| crystal | space group | functional | remark | E$_{f}$ [eV/atom] |
|---|---|---|---|---|
| Ti$_{2}$Ni$_{5}$Pd | C222, no. 21 | LDA | - | -0.48 |
| BaAuAlGe2 | I4mm | HSE06 | - | -0.48 |
| RuCu$_{2}$ | Immm, no. 71 | r2SCAN | - | 0.31 |
| Al$_{5}$N$_{4}$ | R$\bar{3}$m, no. 166 | PET-OMAD-S (machine-learned potential) | doubtful: it includes the strain energy of another functional's geometry | -1.11 |
| SrPt$_{6}$B$_{2}$ | P6/mmm, no. 191 | r2SCAN | - | -0.62 |
| TaAg$_{2}$ | Cmcm, no. 63 | optPBE-vdW | - | 0.42 |
| Ti$_{2}$WNi | P4/mmm, no. 123 | r2SCAN | - | -0.19 |
| CsRbGa$_{2}$S$_{4}$ | C2, no. 5 | PBEsol | - | -1.07 |